DFT results

Calculations on CaNiVO9P2 [Pnma, No. 62] with r²SCAN+U shifted to the HSE06 gap yield an onset of direct absorption at 1 per μm of 3.57 eV, a calculated onset above band gap of 0.08 eV, an onset of direct absorption at 10 per μm of 4.76 eV, a direct absorption at 589 nm of 0.00 per μm and an efficiency of an ideal solar cell 0.5 μm thick by direct absorption of 0.4 %. Calculations on Cr3RbS3 [P63/m, No. 176] with DFT (r2SCAN) yield an energy above hull of 0.0 meV/atom, a cohesive energy of 3.86 eV/atom and a density of 3.64 g/cm³. Calculations on AlZn2Ag2 [C2/c, No. 15] with DFT (r2SCAN) yield a colour CIELAB (L*) of 84, a colour CIELAB (a*) of -1, a colour CIELAB (b*) of -5 and a colour CIELAB (C*) of 5. Calculations on Li3Pu3VS8 [R-3m] with DFT (r2SCAN) yield a field gradient Vzz (Li) of 0.03 ×10²¹ V/m², a field gradient Vzz (V) of 5.70 ×10²¹ V/m², a field gradient's asymmetry (V) of 0.00, a quadrupole coupling size (V) of 7.17 MHz and a highest NQR line (V) of 1.54 MHz.